Calculated properties

Formula  Symmetry  Method  Result
Sr₅Sn₂  C2/c, monoclinic  r²SCAN  N(EF) with SOC 0.30 per eV per atom
TiPd12Bi3  P4/mmm  r²SCAN  N(EF) with SOC 0.68 per eV per atom
SrRuSn₄  I4/mcm, tetragonal  r²SCAN  N(EF) with SOC 0.33 per eV per atom
Ti₈Ir₂Ga  C2/m, monoclinic  r²SCAN  N(EF) with SOC 0.66 per eV per atom
ordered NbW₂.₅Mo₂.₅  C2/m, monoclinic  r²SCAN  N(EF) with SOC 0.43 per eV per atom
BaAuGa₂Ge  P4mm, tetragonal  r²SCAN  N(EF) with SOC 0.37 per eV per atom
RhPtAuIn  Pmmm, orthorhombic  r²SCAN  N(EF) with SOC 0.79 per eV per atom
Ca₂Pt₃Si₅  Ibam, orthorhombic  r²SCAN  N(EF) with SOC 0.27 per eV per atom; E_coh (SOC) 5.16 eV atom⁻¹
Hf₂AuSi₂  P4/mbm, tetragonal  r²SCAN  N(EF) with SOC 0.38 per eV per atom
EuCrOsO6  P-31c  r²SCAN  N(EF) with SOC 0.57 per eV per atom
NiIr₃Si₂  Pmc2₁, orthorhombic  r²SCAN  N(EF) with SOC 0.54 per eV per atom; E_coh (SOC) 5.98 eV atom⁻¹
HfRh4  I4/m  r²SCAN  N(EF) with SOC 0.74 per eV per atom; E_coh (SOC) 5.94 eV atom⁻¹
Np₂AsN₂  P3̄m1, trigonal  r²SCAN  N(EF) with SOC 0.52 per eV per atom
Th₄Ge₃N₂  C2/m, monoclinic  r²SCAN  N(EF) with SOC 0.10 per eV per atom
Pd₂PtBi  P4/mmm, tetragonal  r²SCAN  N(EF) with SOC 0.90 per eV per atom
Rb2BaTlAs2  Pmc21  r2SCAN+rVV10  N(EF) with SOC 0.27 per eV per atom